Simulation summary

At the r2SCAN meta-GGA level, an O atom (bonded to 3 In; to 4 In without the defect; 2.02 Å from the defect) at an O vacancy holding one H (charge +1; as H on metal; the missing O was bonded to 3 In; nearest metals In at 1.9 Å, In at 2.0 Å, In at 2.1 Å, Zn at 3.5 Å and In at 3.5 Å) in amorphous In-Zn oxide (In:Zn = 5:1) (remark: such values missed their lab check; a learned potential made the glass) shows a ¹⁷O C_Q of -3.75 MHz and an EFG tensor asymmetry of 0.61.